First-principles data

O diffusion along the Σ11 (113)[1-10] symmetric tilt grain boundary in bcc Mo by GGA-PBEsol (remark: the same calculation in r2SCAN missed its lab check) -> segregation energy from its most stable site in bulk Mo (negative if bound) -2.40 eV
Mg diffusion along the coincidence interface of Mo(001) with TiN(001), matched at 8:9 surface cells, rotated by 45°, TiN strained by -0.7% and -0.7% by RPBE (remark: the same calculation in r2SCAN missed its lab check; an idealized interface) -> segregation energy from its most stable site in bulk Mo (negative if bound) -0.74 eV